## cubic AsLi3 in Pm-3n, with the lattice vectors of Li3P
DFT (r2SCAN) results
average nearest-neighbor distance: 2.440 angstrom
mean distance d_avg of the 12 nearest atoms from the As site: 2.650 angstrom